amorphous Ga-Zn oxide (Ga:Zn = 1:5), O atom (bonded to 4 Zn at 1.93 to 2.02 Å) (the higher in coupling of 2 such), defect-free, quenched sample 2 by r2SCAN (remark: such values missed their lab check; a learned potential made the glass) => oxygen-17 quadrupolar coupling C_Q 1.78 MHz, asymmetry parameter of the nuclear quadrupole interaction 0.75
amorphous 2:1:2 indium-gallium-zinc oxide, O atom (bonded to 1 In and 2 Zn; 2.31 Å from the defect) at interstitial H (charge +1; as a hydroxyl; nearest metals Zn at 2.5 Å, Zn at 2.6 Å, In at 2.8 Å, Zn at 2.9 Å and Zn at 3.0 Å) by LAK on r²SCAN geometries (remark: such values missed their lab check; a learned potential made the glass) => oxygen-17 quadrupolar coupling C_Q 2.91 MHz
low-density amorphous InGaZnO₄ (5.53 g/cm³), O atom (bonded to 2 In and 2 Zn at 1.98 to 2.19 Å), quenched, defect-free, sample ID 1 by LAK on r²SCAN geometries (remark: such values missed their lab check; a learned potential made the glass) => oxygen-17 quadrupolar coupling C_Q -3.72 MHz
amorphous Ga-Zn oxide (Ga:Zn = 5:1), O atom (bonded to 3 Ga and 1 Zn; 2.57 Å from the defect) at an O vacancy (charge 0; the missing O was bonded to 3 Ga; nearest metals Ga at 1.4 Å, Ga at 1.5 Å, Ga at 2.1 Å, Ga at 3.2 Å and Ga at 3.3 Å) by HSE06 on r²SCAN geometries (remark: such values missed their lab check; a learned potential made the glass) => oxygen-17 quadrupolar coupling C_Q 1.39 MHz
amorphous 1:3:2 indium-gallium-zinc oxide, O atom (bonded to 2 Ga and 1 Zn; to 3 Ga and 1 Zn without the defect; 3.15 Å from the defect) at an O vacancy (charge 0; the missing O was bonded to 2 In, 1 Ga and 1 Zn; nearest metals In at 1.8 Å, In at 1.9 Å, Ga at 2.2 Å, Zn at 2.5 Å and Ga at 3.6 Å) by r2SCAN (remark: such values missed their lab check; a learned potential made the glass) => oxygen-17 quadrupolar coupling C_Q -4.12 MHz, asymmetry parameter of the nuclear quadrupole interaction 0.62
amorphous In-Ga-Zn oxide (In:Ga:Zn = 3:1:2), O atom (bonded to 1 Ga and 3 Zn at 1.84 to 2.16 Å), defect-free, quenched sample 4 by r²SCAN with semicore states (remark: such values missed their lab check; a learned potential made the glass) => oxygen-17 quadrupolar coupling C_Q -3.67 MHz
amorphous 1:3:6 indium-gallium-zinc oxide, O atom (bonded to 1 In and 3 Zn at 1.99 to 2.22 Å), quenched, defect-free, sample ID 2 by r2SCAN (remark: such values missed their lab check; a learned potential made the glass) => oxygen-17 quadrupolar coupling C_Q 3.30 MHz, asymmetry parameter of the nuclear quadrupole interaction 0.65
amorphous Ga2O3, O atom (bonded to 3 Ga at 1.87 to 1.97 Å) (the 2nd highest in coupling of 3 such), defect-free, quenched sample 2 by r2SCAN (remark: such values missed their lab check; a learned potential made the glass) => oxygen-17 quadrupolar coupling C_Q 5.94 MHz, asymmetry parameter of the nuclear quadrupole interaction 0.32
amorphous In-Ga-O with In:Ga = 1:2, O atom (bonded to 3 Ga; 3.43 Å from the defect) at interstitial H (charge -1; as a hydroxyl; nearest metals Ga at 2.4 Å, In at 2.5 Å, In at 2.8 Å, Ga at 2.9 Å and Ga at 3.0 Å) by LAK on r²SCAN geometries (remark: such values missed their lab check; a learned potential made the glass; it may ionize in a larger cell; metals trap two of the electrons, and in HSE06 such forms are almost never as stable as charge +1) => oxygen-17 quadrupolar coupling C_Q 4.02 MHz
amorphous In-Ga-O with In:Ga = 1:1, O atom (bonded to 1 In and 2 Ga at 1.86 to 2.16 Å), quenched, defect-free, sample ID 1 by HSE06 on r²SCAN geometries (remark: such values missed their lab check; a learned potential made the glass; the sign means little, as η is near 1) => oxygen-17 quadrupolar coupling C_Q 3.88 MHz
amorphous 5:1:3 indium-gallium-zinc oxide, O atom (bonded to 2 In and 2 Zn at 1.94 to 2.26 Å), quenched, defect-free, sample ID 4 by LAK on r²SCAN geometries (remark: such values missed their lab check; a learned potential made the glass) => oxygen-17 quadrupolar coupling C_Q -0.77 MHz
amorphous 2:3:1 indium-gallium-zinc oxide, O atom (bonded to 2 In, 1 Ga and 1 Zn; 3.21 Å from the defect) at an O vacancy holding two H (charge +2; as one H on metal and a hydroxyl; the missing O was bonded to 1 In and 2 Ga; nearest metals Ga at 2.0 Å, In at 2.0 Å, Ga at 2.5 Å, Zn at 3.5 Å and Ga at 3.5 Å) by r2SCAN (remark: such values missed their lab check; a learned potential made the glass) => oxygen-17 quadrupolar coupling C_Q -2.86 MHz, asymmetry parameter of the nuclear quadrupole interaction 0.32
amorphous 2:1:1 indium-gallium-zinc oxide, O atom (bonded to 2 In and 2 Zn; 2.71 Å from the defect) at interstitial H (charge -1; as H on metal; nearest metals In at 1.8 Å, In at 2.3 Å, Zn at 2.4 Å, Zn at 3.0 Å and Zn at 3.1 Å) by r2SCAN (remark: such values missed their lab check; a learned potential made the glass; usually not the lowest form at this charge) => oxygen-17 quadrupolar coupling C_Q 2.18 MHz, asymmetry parameter of the nuclear quadrupole interaction 0.45
amorphous 1:2:1 indium-gallium-zinc oxide, O atom (bonded to 1 In, 2 Ga and 1 Zn; 3.93 Å from the defect) at an O vacancy holding one H (charge +1; as H on metal; the missing O was bonded to 3 Ga; nearest metals Ga at 1.9 Å, Ga at 2.3 Å, Ga at 2.3 Å, Zn at 2.5 Å and Ga at 3.4 Å) by HSE06 on r²SCAN geometries (remark: such values missed their lab check; a learned potential made the glass) => oxygen-17 quadrupolar coupling C_Q 3.11 MHz
amorphous 4:2:3 indium-gallium-zinc oxide, O atom (bonded to 1 In and 3 Zn; 2.67 Å from the defect) at an O vacancy holding one H (charge -1; as H on metal; the missing O was bonded to 3 In; nearest metals In at 1.4 Å, In at 2.1 Å, In at 2.3 Å, Zn at 2.9 Å and Zn at 3.3 Å) by HSE06 on r²SCAN geometries (remark: such values missed their lab check; a learned potential made the glass; it may ionize in a larger cell; metals trap two of the electrons, and in HSE06 such forms are almost never as stable as charge +1) => oxygen-17 quadrupolar coupling C_Q -1.11 MHz
amorphous 1:4:1 indium-gallium-zinc oxide, O atom (bonded to 1 In and 2 Ga at 1.81 to 2.22 Å), quenched, defect-free, sample ID 2 by LAK on r²SCAN geometries (remark: such values missed their lab check; a learned potential made the glass) => oxygen-17 quadrupolar coupling C_Q 4.26 MHz